Computed values

Crystal & Symmetry & Functional & Result \\
\hline
SrAuIn & Pnma, #62 & DFT (r2SCAN) & magnetization M 0.00 μ_B/atom \\
RbBaMoSCl$_4$ & C2/m, #12 & r²SCAN+U+rVV10 & E$_{form}$ -1.94 eV/atom \\
BaPtH4 & C2/c, No. 15 & DFT (r2SCAN) & mean atomic volume 14.2 Å^3/atom \\
YPt$_5$P & P4/mmm, #123 & DFT (r2SCAN) & mean atomic volume 16.4 Å^3/atom \\